Within r²SCAN+rVV10, Mg2In2Se4S [P-3m1] is found to have an n-type DOS effective mass of 0.16 m_e, an effective conduction band density of states (300 K) of 1.7e+18 cm⁻³, an energy separation to the next conduction band of 0.96 eV, a valence-band hole effective mass of 1.9 m_e, a density of states effective mass of holes of 3.9 m_e and an effective DOS Nv (T = 300 K) of 1.9e+20 cm⁻³.